[LDA] CdSnSeTe, sheet, -1% biaxial strain in its plane: frequency of the lowest Γ-point optical mode (negative values denote imaginary frequencies) = 14.79 cm^-1